Simulation summary

SnPt3SSe7 (P3m1), neutral Se vacancy (site 5 of 7), 48-atom cell
functional: HSE06+D3(BJ)
electronic density of states near the Fermi level (within about 0.4 eV): 0.138 states/eV per atom

SrCa2Cu2 (P4/mbm), Hf substituting for Sr, 1 in 6
functional: r2SCAN+SOC
electronic density of states near the Fermi level (within about 0.4 eV): 0.682 states/eV per atom

V (Pm-3n), neutral V vacancy (12-fold site), 32-atom cell
functional: hybrid DFT (HSE06)
electronic density of states near the Fermi level (within about 0.4 eV): 0.899 states/eV per atom

rhombohedral LaZr₄Se₈ (R3̄m)
functional: BEEF-vdW
electronic density of states near the Fermi level (within about 0.4 eV): 0.456 states/eV per atom

Ta2Nb3Ru5 (P2/m), Hf substituting for Ta, 1 in 6
functional: HSE12s
remark: doubtful: the cell isn't fully relaxed
electronic density of states near the Fermi level (within about 0.4 eV): 0.282 states/eV per atom

cubic LaPt₄Ag (F4̄3m), Ni-on-Pt substitution (Ni_Pt), 1 in 16
functional: hybrid DFT (HSE06)
electronic density of states near the Fermi level (within about 0.4 eV): 0.502 states/eV per atom

monoclinic Ca₂Nb₃O₈ (C2/m)
functional: HSE03
electronic density of states near the Fermi level (within about 0.4 eV): 0.205 states/eV per atom

tetragonal La₂AgAl₇ (P4̄m2)
functional: AM05
electronic density of states near the Fermi level (within about 0.4 eV): 0.376 states/eV per atom

hexagonal LaGaBi₂ (P6/mmm)
functional: hybrid DFT (HSE06)
electronic density of states near the Fermi level (within about 0.4 eV): 0.230 states/eV per atom

trigonal TiPt₂S₂Se₄ (P3̄m1), neutral Se-on-S antisite (Se_S), 36-atom cell
functional: HSE06+D3(BJ)
electronic density of states near the Fermi level (within about 0.4 eV): 0.176 states/eV per atom

rhombohedral Ta₄MoSSe₉ (R3m)
functional: HSE12s
electronic density of states near the Fermi level (within about 0.4 eV): 0.458 states/eV per atom

monoclinic Mo₃Re₂S₁₀ (Cm)
functional: r2SCAN-L
remark: doubtful: the average over energy may be far from the value at the Fermi level itself, and can even change the other way
electronic density of states near the Fermi level (within about 0.4 eV): 0.377 states/eV per atom

hexagonal Ti₂TaZn₆ (P6/mmm), neutral Ta-on-Zn antisite (Ta_Zn), 27-atom cell
functional: DFT (PBEsol)
electronic density of states near the Fermi level (within about 0.4 eV): 0.708 states/eV per atom

Ca2VIr3 (P63/mmc)
functional: MS-B86bl
electronic density of states near the Fermi level (within about 0.4 eV): 0.732 states/eV per atom

Nb2W2Se7Te (P1), I substituting for Se (site 3 of 7), 1 in 14
functional: HSE03
electronic density of states near the Fermi level (within about 0.4 eV): 0.330 states/eV per atom

Ta₃AlC₂ MAX phase, Mo-on-Ta substitution (Mo_Ta) (3-fold site), 1 in 24
functional: DFT (r2SCAN)
electronic density of states near the Fermi level (within about 0.4 eV): 0.199 states/eV per atom

tetragonal CaAg₂AlS₄ (I4̄2m), neutral Ag vacancy (V_Ag), 32-atom cell
functional: DFT (PBEsol)
electronic density of states near the Fermi level (within about 0.4 eV): 0.261 states/eV per atom

cubic Y₆Pt₁₃Ga₄ (Im3̄m)
functional: r2SCAN+rVV10
electronic density of states near the Fermi level (within about 0.4 eV): 0.349 states/eV per atom

Zr3Pd12In (P4/mmm), Cd substituting for Pd (site 3 of 5), 1 in 24
functional: vdW-DF2
remark: doubtful: the average over energy may be far from the value at the Fermi level itself, and can even change the other way
electronic density of states near the Fermi level (within about 0.4 eV): 0.455 states/eV per atom

orthorhombic La₂RhIn₈ (Cmmm), Pb-on-In substitution (Pb_In) (site 1 of 3), 1 in 24
functional: DFT (PBEsol)
electronic density of states near the Fermi level (within about 0.4 eV): 0.403 states/eV per atom

hcp Ag
functional: rev-vdW-DF2
electronic density of states near the Fermi level (within about 0.4 eV): 0.277 states/eV per atom

hexagonal Ni₃InSn₂ (P6/mmm), Pb-on-In substitution (Pb_In), 1 in 6
functional: DFT (r2SCAN)
electronic density of states near the Fermi level (within about 0.4 eV): 0.430 states/eV per atom

hexagonal Ca₂RhAl₃ (P6₃/mmc)
functional: HSE12s
electronic density of states near the Fermi level (within about 0.4 eV): 0.419 states/eV per atom

orthorhombic Ru₂Si (Pnma), Fe-on-Si substitution (Fe_Si), 1 in 8
functional: DFT-LDA
electronic density of states near the Fermi level (within about 0.4 eV): 0.800 states/eV per atom